Computed values

With DFT (LDA), we obtain for SiC (silicon carbide) in Cm (remark: doubtful: it includes the strain energy of another functional's geometry) an E_form of 0.58 eV atom⁻¹. When SiC (3C, F-43m) is measured, the formation enthalpy is -62.7 kJ/mol (298 K).
With PBE+D3(BJ), we obtain for a neutral missing In atom in InGaTe2 in R-3m (28-atom supercell) a near-Fermi-level density of states (DOS, window half-width ≈ 0.4 eV) of 0.355 states/eV per atom.
Calculations on Sr2Mg3InAg2 in I4mm with DFT-r2SCAN (remark: doubtful: it includes the strain energy of another functional's geometry) yield an E_form of -0.12 eV atom⁻¹.
Calculations on cubic rubidium hexabromostannate with DFT-PBE yield an E_form of -1.31 eV atom⁻¹.